At the MACE-MPA-0 (machine-learned potential) level, Ti$_2$RuAl$_3$ (#119) shows an elastic stiffness coefficient c$_{44}$ of 88.46 GPa and a Poisson's ratio (Voigt–Reuss–Hill average) of 0.275.

At the LDA level, ScBi$_2$AlO$_6$ (#146) shows an elastic stiffness coefficient c$_{44}$ of 67.47 GPa, a Poisson's ratio (Voigt–Reuss–Hill average) of 0.288, a longitudinal sound velocity v$_l$ (polycrystalline) of 5.300 km/s, a transverse sound velocity v$_t$ of the polycrystalline aggregate of 2.894 km/s and a θ$_D$ from the mean sound velocity of 420.9 K.

At the PET-OMat-S (machine-learned potential) level, CuGaSSe (#156) shows an elastic stiffness coefficient c$_{44}$ of 22.14 GPa, a Poisson's ratio (Voigt–Reuss–Hill average) of 0.353, a longitudinal sound velocity v$_l$ (polycrystalline) of 4.319 km/s, a transverse sound velocity v$_t$ of the polycrystalline aggregate of 2.061 km/s and a θ$_D$ from the mean sound velocity of 249.0 K.

At the PET-OMat-S (machine-learned potential) level, TaNS (#129) shows an elastic stiffness coefficient c$_{44}$ of 71.39 GPa, a Poisson's ratio (Voigt–Reuss–Hill average) of 0.316, a longitudinal sound velocity v$_l$ (polycrystalline) of 5.674 km/s, a transverse sound velocity v$_t$ of the polycrystalline aggregate of 2.944 km/s and a θ$_D$ from the mean sound velocity of 418.0 K.

According to SevenNet-0 (machine-learned potential), TaNbN (#156) has an elastic stiffness coefficient c$_{44}$ of 68.02 GPa, a Poisson's ratio (Voigt–Reuss–Hill average) of 0.361, a longitudinal sound velocity v$_l$ (polycrystalline) of 5.587 km/s, a transverse sound velocity v$_t$ of the polycrystalline aggregate of 2.606 km/s and a θ$_D$ from the mean sound velocity of 364.7 K.

At the MACE-MPA-0 (machine-learned potential) level, La$_4$Hf$_2$ZrO$_{12}$ (#148) shows an elastic stiffness coefficient c$_{44}$ of 72.22 GPa, a maximum phonon frequency at Γ (simulation cell) of 703.4 1/cm, an excess enthalpy over a mechanical mixture of R-3 La$_4$Zr$_3$O$_{12}$ and R-3 La$_4$Hf$_3$O$_{12}$ of 2.575 meV atom⁻¹, a Poisson's ratio (Voigt–Reuss–Hill average) of 0.287, a longitudinal sound velocity v$_l$ (polycrystalline) of 5.622 km/s and a transverse sound velocity v$_t$ of the polycrystalline aggregate of 3.072 km/s.

At the Stillinger-Weber (force field) level, Cd2STe (P-4m2) shows an elastic stiffness coefficient c$_{44}$ of 32.55 GPa, a Poisson's ratio (Voigt–Reuss–Hill average) of 0.272, a longitudinal sound velocity v$_l$ (polycrystalline) of 3.917 km/s, a transverse sound velocity v$_t$ of the polycrystalline aggregate of 2.193 km/s and a θ$_D$ from the mean sound velocity of 236.2 K.

At the SevenNet-0 (machine-learned potential) level, LiAgO (#139) shows an elastic stiffness coefficient c$_{44}$ of 13.90 GPa, a Poisson's ratio (Voigt–Reuss–Hill average) of 0.311, a longitudinal sound velocity v$_l$ (polycrystalline) of 3.873 km/s, a transverse sound velocity v$_t$ of the polycrystalline aggregate of 2.029 km/s and a θ$_D$ from the mean sound velocity of 281.0 K.

At the PET-OMat-S (machine-learned potential) level, RuCuAl$_4$ (#97) (remark: doubtful: the cell is unstable against strain in DFT) shows an elastic stiffness coefficient c$_{44}$ of 41.90 GPa and a Poisson's ratio (Voigt–Reuss–Hill average) of 0.325.

According to PET-OMat-S+D3(BJ) (machine-learned potential), Cd$_6$Te$_5$Se (#157) has an elastic stiffness coefficient c$_{44}$ of 10.22 GPa, a Poisson's ratio (Voigt–Reuss–Hill average) of 0.363, a longitudinal sound velocity v$_l$ (polycrystalline) of 3.156 km/s, a transverse sound velocity v$_t$ of the polycrystalline aggregate of 1.463 km/s and a θ$_D$ from the mean sound velocity of 152.0 K.

At the PBE level, ordered BaHf$_{0.5}$Zr$_{0.5}$O$_3$ (#123) shows an elastic stiffness coefficient c$_{44}$ of 89.46 GPa.

According to SevenNet-l3i5 (machine-learned potential), MoCrB$_4$ (#166) has an elastic stiffness coefficient c$_{44}$ of 137.9 GPa.

At the PET-MAD-S 1.6 (machine-learned potential) level, dititanium nitride (#166) shows an elastic stiffness coefficient c$_{44}$ of 32.23 GPa, a Poisson's ratio (Voigt–Reuss–Hill average) of 0.324, a longitudinal sound velocity v$_l$ (polycrystalline) of 7.236 km/s, a transverse sound velocity v$_t$ of the polycrystalline aggregate of 3.692 km/s and a θ$_D$ from the mean sound velocity of 531.3 K.

According to SevenNet-0 (machine-learned potential), SrZrPd2Sb2 (R3m) has an elastic stiffness coefficient c$_{44}$ of 18.15 GPa and a Poisson's ratio (Voigt–Reuss–Hill average) of 0.350.

According to SevenNet-l3i5+D3(BJ) (machine-learned potential), ordered Hf$_{0.5}$Zr$_{0.5}$Si$_{0.5}$Ge$_{0.5}$O$_4$ (#119) has an elastic stiffness coefficient c$_{44}$ of 82.64 GPa, a maximum phonon frequency at Γ (simulation cell) of 938.4 1/cm and an excess enthalpy over a mechanical mixture of I-4m2 HfZrSi$_2$O$_8$ and I-4m2 HfZrGe$_2$O$_8$ of 6.272 meV atom⁻¹.

At the MACE-MPA-0 (machine-learned potential) level, ordered In$_{0.4}$Ga$_{0.2}$Al$_{0.4}$As (#160) shows an elastic stiffness coefficient c$_{44}$ of 22.03 GPa.